When a (010)-oriented TaNbSb2 surface (Imm2) (5.6 Å slab) is calculated with DFT (PBEsol), the calculated band gap is 0.00 eV. We ran DFT-LDA on B2 CoGa (Pm-3m) and found that its calculated band gap is 0.00 eV.